First-principles data

formula; case; method; remark; relative energy of the reversed state (initial state = 0, dopants not redistributed) [meV per formula unit]; c-axis spontaneous polarization, half the polarization change on switching [μC/cm2]; spontaneous polarization along the film normal [μC/cm2]
polar orthorhombic (Pca21) Hf0.5Zr0.5O2 with Ge on 6.25% of the cation sites; Hf15Zr15Ge2O64 SQS (one configuration), (111) film strained biaxially by +2%, collective polarization reversal with role reversal of polar and spacer layers; r2SCAN+rVV10; not checked against measurements; 0.7; 36.9; 21.0